According to r2SCAN+rVV10, Sn3SbSe6 in P2_1/m has a per-atom electron population of the occupied Sn(5s) states of 1.6, a centre of gravity of the occupied Sn 5s states with respect to the Fermi energy of -6.88 eV, a per-atom electron population of the occupied Sn(5p) states of 1.9, a per-atom electron population of the occupied Sb(5s) states of 1.9, a centre of gravity of the occupied Sb 5s states with respect to the Fermi energy of -8.82 eV and a per-atom electron population of the occupied Sb(5p) states of 2.4.
At the DFT (r2SCAN) level, Mg6PdIn2 in P-62m shows a CIELAB lightness of 91, a CIELAB a* of 2, a colour coordinate b* of 0.00 and a chroma (C*_ab) of 2.
At the r2SCAN+rVV10 level, Ge3As2P in C2/m shows a B/G ratio of 1.34, a longitudinal speed of sound of 3.77 km s⁻¹, a transverse wave speed c_T of 2.31 km s⁻¹, a Debye velocity of 2.55 km s⁻¹, a characteristic Debye temperature Θ of 268 K and a minimum lattice thermal conductivity of 0.58 W/(m·K).
At the DFT (r2SCAN) level, BaZn3 in Pmmn (remark: metallic, and in good metals electrons carry most of the heat) shows an electronic thermal conductivity LσT at 300 K (Wiedemann–Franz) of 17 W/(m·K), a B/G ratio of 2.23, a longitudinal speed of sound of 3.38 km s⁻¹, a transverse wave speed c_T of 1.79 km s⁻¹, a Debye velocity of 2.00 km s⁻¹, a characteristic Debye temperature Θ of 205 K and a minimum lattice thermal conductivity of 0.46 W/(m·K).